Q: What does PBE give for Ti₄CoIrNi₂Si₄ in Pm?
A: The mean distance from Ir to its 4 nearest neighbours is 2.395 Å and the mean distance from Co to its 4 nearest neighbours is 2.352 Å.